Calculated properties

According to DFT-r2SCAN, a self-trapped electron polaron in Ba2AlNbO6 in Fm-3m, cubic has a trapping energy E_trap of 0.45 eV, an energy level below the conduction band minimum of 1.33 eV and a lattice deformation energy of 0.88 eV.

According to DFT-r2SCAN, the (010) surface plane of MnCo6Al5 in Cmmm, orthorhombic (outermost layer Co2Al2, subsurface MnCo2Al) has a site-projected magnetic moment of the outermost Co atoms of 1.30 μ_B and a site-projected magnetic moment of the outermost Mn atoms of 3.09 μ_B.

According to r2SCAN+rVV10 with HSE06 band edges, a missing cadmium atom in CdSbP in C2, monoclinic (Wyckoff position 2b at (0, 0.31, 0.5)) (remark: further charges may be stable) has a (2-/0) defect level above the top of the valence band of 0.20 eV and a (2-/0) defect level below the bottom of the conduction band of 0.51 eV.

According to DFT-HSE06, the arsenic–beryllium complex (As_C–Be_C) in cubic diamond (C) has a binding energy of the complex (p-type limit, EF = Ev, positive means attraction) of 2.65 eV, a binding energy of the complex (EF = Ev + Eg/2, positive means attraction) of 2.33 eV, a binding energy of the complex (n-type limit, EF = Ec, positive means attraction) of 2.13 eV and a binding energy of the complex (neutral pair from neutral constituents, positive means attraction) of 6.22 eV.

According to DFT-r2SCAN, the (100) surface of Zr3Cu in P4/mmm (ending in ZrCu over 2 Zr and, on the other side, ending in 2 Zr over ZrCu) has a surface energy averaged over both terminations of 1.92 J/m² and an azimuthally averaged mean surface stress (tensile > 0) of 2.2 N/m.

According to DFT-r2SCAN, the (101) surface plane of AgCd2AlS4 in I-42m, tetragonal (outermost layer a half layer of Ag, subsurface S) has an outward relaxation of surface Ag atoms relative to the slab center of -1.01 Å.

At the r2SCAN+rVV10 level, the (111) surface of SnTe in Pm-3m (ending in half a plane of Te over Sn) shows a half the trace of the surface stress tensor (tensile positive) of 1.8 N/m.

According to DFT-r2SCAN, a neutral missing barium atom in monoclinic BaIrO3 in C2/m, monoclinic (Wyckoff position 4i (0.13, 0, 0.43), Ba-rich limit) has an energy of formation of 6.49 eV.

According to r2SCAN with HSE06 band edges, a missing nitrogen atom in SrSi7N10 in Pc, monoclinic (2a site (0.63, 0.13, 0.3), most favorable growth conditions for the defect) (remark: further charges may be stable) has a formation energy at the VBM for charge state -3 of 15.50 eV.

According to DFT-r2SCAN, the (10-11) surface plane of YAg2Zn3 in P6/mmm, hexagonal (outermost layer a half layer of Zn, subsurface Ag) has a workfunction of 4.10 eV.

According to PBE0, nitrogen incorporated on the oxygen sublattice in hexagonal La2O3 in P-3m1, trigonal has a metastable (0/1+) defect level above the top of the valence band of 2.13 eV.

At the r2SCAN+U level, Y3MoO6 in R-3, rhombohedral shows a formation energy relative to the convex hull of 0.0 meV per atom and a crystallographic density Dx of 5.35 g/cc.

At the DFT-r2SCAN level, the (001) surface plane of Zr2Nb2C3 in C2/m, monoclinic (outermost layer Nb, subsurface C) shows a surface energy per unit area of 2.32 J/m².

At the DFT-HSE06 level, O vacancy in LaLuO3 in Pnma (site 4c at 0.45 0.25 0.62) (remark: further charges may be stable) shows a (1+/2+) defect level above the top of the valence band of 3.06 eV, a (1+/2+) defect level below the bottom of the conduction band of 3.31 eV, a (0/1+) defect level above the top of the valence band of 4.09 eV, a (0/1+) defect level below the bottom of the conduction band of 2.27 eV, a (2-/0) defect level above the top of the valence band of 5.56 eV and a (2-/0) defect level below the bottom of the conduction band of 0.80 eV.

At the DFT-r2SCAN level, the (101) surface plane of ScCu2Si2 in I4/mmm, tetragonal (outermost layer a half layer of Sc, subsurface Cu) shows a workfunction of 3.55 eV.

According to DFT-r2SCAN, the (010) surface plane of CrVO4-type InPO4 (outermost layer a half layer of In, subsurface 2 O, from the bulk band edges) has an electron affinity of 5.63 eV.

At the DFT-r2SCAN level, the (100) surface of LaPtGa in Pnma (ending in La over Ga) shows a half the trace of the surface stress tensor (tensile positive) of 1.3 N/m.

At the DFT-r2SCAN level, the (001) surface of La3Ni4Al2 in C2/m (ending in La over Ni) shows a surface energy per unit area of 0.89 J/m².

At the RPA+ on r2SCAN's orbitals level, Y migration by the vacancy mechanism in Al2O3 (corundum, on Al's site, paired with a vacancy of Al, charge -3) (remark: this method missed its lab check) shows an activation energy for 3D migration of 2.53 eV.

According to DFT-r2SCAN, the (100) surface of YCu3O4 in Pm-3n (ending in half a plane of YCu2 over CuO4) has a surface energy per unit area of 1.34 J/m².

According to DFT-r2SCAN, the (110) surface plane of Sc3In2Ga in P4/mmm, tetragonal (outermost layer Sc3In2Ga, subsurface Sc3In2Ga) has a half the trace of the surface stress tensor (tensile positive) of 2.1 N/m.

According to DFT-r2SCAN, the (011) surface plane of Na2TmWO4(PO4) in Ibca, orthorhombic (outermost layer Na, subsurface Tm, from the bulk band edges) (remark: 4f levels left out) has an E_vac − E_VBM of 6.40 eV.

According to r2SCAN+rVV10, the (100) surface of C2H6K3O8P in P-1 (ending in H over half a plane of O and K) has an E − E_VBM of occupied surface states of 0.23 eV and a half the trace of the surface stress tensor (tensile positive) of 0.3 N/m.

According to DFT-HSE06, S on N's site next to a vacancy of N in wurtzite GaN in P63mc has a binding energy of the complex (p-type limit, EF = Ev, positive means attraction) of -1.03 eV, a binding energy of the complex (EF = Ev + Eg/2, positive means attraction) of -0.18 eV, a binding energy of the complex (n-type limit, EF = Ec, positive means attraction) of 1.22 eV and a binding energy of the complex (neutral pair from neutral constituents, positive means attraction) of 1.22 eV.

According to r2SCAN with HSE06 band edges, zirconium incorporated on the lutetium sublattice in Lu2WO6 in P2/c, monoclinic (Wyckoff position 4g (0.3, 0.32, 0.92)) (remark: further charges may be stable) has a luminescence band width at room temperature for capture of a hole by the defect with charge 0 of 0.63 eV.

According to DFT-HSE06, the silicon–vacancy complex (Si_Ga–v_Ga) in InGaZnO4 in P2/m, monoclinic (alloy in an ordered configuration) (remark: the host may rearrange around Si_Ga–v_Ga(+1); Si_Ga–v_Ga can rearrange into a lower defect; the host may rearrange around v_Ga(0); v_Ga can rearrange into a lower defect) has a binding energy of the complex ((Si_Ga-v_Ga)^{•} from Si_Ga^{•} + v_Ga^{×}, positive means attraction) of 0.74 eV.

At the DFT-r2SCAN level, the (001) surface plane of Dy2Cu(SO4)2(TeO3)2 in P-1, triclinic (outermost layer Dy, subsurface O) (remark: 4f moments left out) shows a site-projected magnetic moment of the outermost Cu atoms of 0.68 μ_B.

At the r2SCAN+U level, the (001) surface plane of Sr4Mn3O10 in Cmce, orthorhombic (outermost layer a half layer of O, subsurface SrMnO2) shows an outward relaxation of surface O atoms relative to the slab center of -0.30 Å.

At the DFT-r2SCAN level, the (011) surface of CaAl2Se2S2 in Cccm (ending in SeS over Al) shows a half the trace of the surface stress tensor (tensile positive) of 1.3 N/m.

At the r2SCAN+rVV10 level, Ge2SeS in Pmc21 shows an exfoliation energy per unit area of 29.9 meV/Å^2, an E_exfoliation of 124 meV per atom, an IE (monolayer) of 5.25 eV and an electron affinity of the monolayer of 3.39 eV.

According to DFT-r2SCAN, the (10-10) surface of TaCr2 in P63/mmc (ending in Ta2Cr over 2 Cr) has a half the trace of the surface stress tensor (tensile positive) of 4.3 N/m.

At the DFT-r2SCAN level, the (01-12) surface plane of V2Fe3Ge2 in R3m, rhombohedral (outermost layer a half layer of Fe, subsurface 2 Ge, from the bulk band edges) shows an electron affinity of 4.48 eV.